At the HISS level, TiNbC (space group P3m1) (P3m1 atomic arrangement with 50% mixed pairs) (remark: doubtful: it includes the strain energy of another functional's geometry) shows an energy per atom referenced to the P-3m1-ordered phase with 12% unlike pairs of 20.35 meV atom⁻¹.
According to SCAN+rVV10, In2PAs (space group P3m1) (remark: doubtful: it includes the strain energy of another functional's geometry) has an energy per atom referenced to the P-3m1-ordered phase with 12% unlike pairs of -1.975 meV atom⁻¹.